Calculations on a neutral C vacancy defect (next to 6 Ta) in C5HfTa4 (space group C2/m, no. 12) (supercell size: 30 atoms, reference: pure elements) with optB88-vdW (remark: doubtful: it includes the strain energy of another functional's geometry) yield a defect formation energy of 0.80 eV.
Calculations on neutral Rb on the K site in BrIKRb (space group R3m, no. 160) (supercell size: 28 atoms, reference: pure elements) with GGA-PBEsol (remark: doubtful: it includes the strain energy of another functional's geometry) yield a defect formation energy of 0.02 eV.
With r²SCAN, we obtain for a neutral Sn vacancy defect (site 3 of 4) in Ge7SiSn4 (space group P3m1, no. 156) (supercell size: 36 atoms, reference: pure elements) a defect formation energy of 2.54 eV.
With r²SCAN, we obtain for neutral Bi on the Se site (3-fold site) in a sheet of AgBiP2Se6 (supercell size: 30 atoms, reference: pure elements) (remark: doubtful: it includes the strain energy of another functional's geometry) a defect formation energy of 1.27 eV.
With PBEsol+D3(BJ), we obtain for a neutral Al interstitial in In7AlN8 (space group P-42m) (32-atom cell, from the pure elements) (remark: doubtful: it includes the strain energy of another functional's geometry) a defect formation energy of 1.76 eV.
With GGA-PBE, we obtain for neutral interstitial Cu in Ga4NP3 (space group P-43m, no. 215) (supercell size: 32 atoms, reference: pure elements) a defect formation energy of 1.24 eV.
With LDA, we obtain for a neutral Bi vacancy in tetragonal BiOBr (space group P4/nmm) (24-atom cell, from the pure elements) (remark: doubtful: it includes the strain energy of another functional's geometry) a defect formation energy of 6.98 eV.
With r²SCAN+D3(BJ), we obtain for neutral interstitial H in SSeSn (space group P3m1, no. 156) (supercell size: 36 atoms, reference: pure elements) (remark: doubtful: it includes the strain energy of another functional's geometry) a defect formation energy of 0.86 eV.
Calculations on a neutral Ge vacancy defect (site 3 of 3) in Ge3Si5 (space group Cm, no. 8) (in the germanium-rich limit, using a cell of 32 atoms) with GGA-PBEsol (remark: doubtful: it includes the strain energy of another functional's geometry) yield a defect formation energy of 3.61 eV.
With GGA-PBEsol, we obtain for a neutral F vacancy defect (site 2 of 2) in F3FeK (space group I4/mcm, no. 140) (supercell size: 30 atoms, reference: pure elements) a defect formation energy of 5.11 eV.
Calculations on a neutral F vacancy defect (site 2 of 3) in F8FeMg3 (space group Cmmm, no. 65) (supercell size: 24 atoms, reference: pure elements) with GGA-PBEsol yield a defect formation energy of 6.50 eV.
With GGA-PBEsol, we obtain for a neutral Si vacancy defect (next to 4 C) in C3Si5 (space group P1, no. 1) (in the carbon-rich limit, using a cell of 32 atoms) (remark: doubtful: it relaxed to a cell whose proportions differ from the given one's by over 8%) a defect formation energy of 4.57 eV.